Calculated properties

| compound | case | theory | remark | C_Q (e²qQ/h) of ⁶⁷Zn [MHz] |
|---|---|---|---|---|
| non-crystalline InGaZnO4 formed by cooling at 3 kelvin per picosecond | Zn atom (bonded to 4 O; to 5 O without the defect; 3.12 Å from the defect) at interstitial H (charge -1; as a hydroxyl; nearest metals Ga at 2.6 Å, Ga at 2.6 Å, Zn at 3.1 Å, Zn at 3.1 Å and Zn at 3.2 Å) | HSE06 on r2SCAN geometries | such values missed their lab check; a learned potential made the glass; metals trap two of the electrons, and in HSE06 such forms are almost never as stable as charge +1; includes a lasting rearrangement of the glass; the sign means little, as η is near 1 | -30.2 |